Task: estimate the r2SCAN+rVV10 result for KTaOBr$_{4}$ (No. 5).
Answer: E$_{exf}$ 13.9 meV/Å², exfoliation energy E$_{exf}$ 58 meV per atom, monolayer E$_{vac}$ − E$_{VBM}$ 7.38 eV and electron affinity of the monolayer 4.88 eV

Q: What does r2SCAN+rVV10 give for PtTe2 (P-3m1)?
A: The E$_{exf}$ is 26.3 meV/Å², the exfoliation energy E$_{exf}$ is 124 meV per atom and the monolayer E$_{vac}$ − E$_{VBM}$ is 4.91 eV.

Q: What does r2SCAN+rVV10 give for Lu(NO$_{3}$)(OH)$_{2}$ (No. 4)?
A: The E$_{exf}$ is 46.6 meV/Å², the exfoliation energy E$_{exf}$ is 56 meV per atom, the monolayer E$_{vac}$ − E$_{VBM}$ is 8.62 eV and the electron affinity of the monolayer is 4.24 eV.

Task: estimate the r2SCAN+rVV10 result for Ge$_{3}$As$_{2}$Se$_{6}$ (No. 166).
Answer: E$_{exf}$ 20.2 meV/Å², exfoliation energy E$_{exf}$ 24 meV per atom, monolayer E$_{vac}$ − E$_{VBM}$ 4.92 eV and electron affinity of the monolayer 4.48 eV

Q: What does r2SCAN+rVV10 give for FeTa$_{2}$S$_{6}$ (No. 8)?
A: The E$_{exf}$ is 22.0 meV/Å², the exfoliation energy E$_{exf}$ is 66 meV per atom and the monolayer E$_{vac}$ − E$_{VBM}$ is 6.17 eV.

Q: What does r2SCAN+U+rVV10 give for Mn2PdO6 (C2/m)?
A: The E$_{exf}$ is 22.7 meV/Å², the exfoliation energy E$_{exf}$ is 56 meV per atom, the monolayer E$_{vac}$ − E$_{VBM}$ is 8.42 eV and the electron affinity of the monolayer is 6.15 eV.

Task: estimate the r2SCAN+rVV10 result for Mg$_{2}$In$_{2}$S$_{5}$ (No. 160).
Answer: E$_{exf}$ 62.9 meV/Å², exfoliation energy E$_{exf}$ 99 meV per atom, rigid-layer exfoliation energy 84.2 meV/Å², Fermi-level DOS of the isolated layer 0.64 per eV per atom and electrostatic potential step across the monolayer 3.57 eV

Q: What does r2SCAN+rVV10 give for YInS$_{3}$ (No. 40)?
A: The E$_{exf}$ is 11.3 meV/Å², the exfoliation energy E$_{exf}$ is 30 meV per atom, the interlayer binding energy for an energetically more favourable stacking is 15.9 meV/Å², the monolayer E$_{vac}$ − E$_{VBM}$ is 7.11 eV and the electron affinity of the monolayer is 4.36 eV.

Task: estimate the r2SCAN+rVV10 result for Cu$_{2}$MoTe$_{4}$ (No. 121).
Answer: E$_{exf}$ 24.2 meV/Å², exfoliation energy E$_{exf}$ 113 meV per atom and monolayer E$_{vac}$ − E$_{VBM}$ 4.80 eV

Q: What does r2SCAN+rVV10 give for Nb$_{2}$PtSe$_{4}$S$_{2}$ (No. 12)?
A: The E$_{exf}$ is 22.8 meV/Å², the exfoliation energy E$_{exf}$ is 79 meV per atom, the Fermi-level DOS of the isolated layer is 0.19 per eV per atom, the single-layer band overlap is 0.51 eV and the work function W of the 2D sheet is 5.44 eV.

Task: estimate the r2SCAN+rVV10 result for MgPSe$_{2}$S (No. 12).
Answer: E$_{exf}$ 15.0 meV/Å², exfoliation energy E$_{exf}$ 51 meV per atom, monolayer E$_{vac}$ − E$_{VBM}$ 6.39 eV, electron affinity of the monolayer 3.71 eV and geometric thickness of one layer (without vdW radii) 3.48 Å

Task: estimate the r2SCAN+rVV10 result for CoNb$_{2}$S$_{6}$ (No. 2).
Answer: E$_{exf}$ 22.0 meV/Å², exfoliation energy E$_{exf}$ 71 meV per atom, work function W of the 2D sheet 5.93 eV, geometric thickness of one layer (without vdW radii) 3.59 Å and centre-to-centre layer separation in the crystal 5.88 Å

Q: What does r2SCAN+rVV10 give for Bi2Sn2Te5 (P-3m1)?
A: The E$_{exf}$ is 18.9 meV/Å², the exfoliation energy E$_{exf}$ is 36 meV per atom and the monolayer E$_{vac}$ − E$_{VBM}$ is 4.96 eV.

Task: estimate the r2SCAN+rVV10 result for ZrSe$_{2}$S (No. 11).
Answer: E$_{exf}$ 21.3 meV/Å², exfoliation energy E$_{exf}$ 52 meV per atom, monolayer E$_{vac}$ − E$_{VBM}$ 5.89 eV and electron affinity of the monolayer 4.93 eV

Q: What does r2SCAN+rVV10 give for Dy(H$_{2}$PO$_{2}$)$_{3}$ (No. 12) (remark: 4f levels left out)?
A: The E$_{exf}$ is 19.6 meV/Å², the exfoliation energy E$_{exf}$ is 42 meV per atom, the monolayer E$_{vac}$ − E$_{VBM}$ is 6.72 eV and the electron affinity of the monolayer is 0.88 eV.

Task: estimate the r2SCAN+rVV10 result for TlSeO$_{2}$F (No. 11).
Answer: E$_{exf}$ 18.0 meV/Å², exfoliation energy E$_{exf}$ 50 meV per atom and monolayer E$_{vac}$ − E$_{VBM}$ 5.91 eV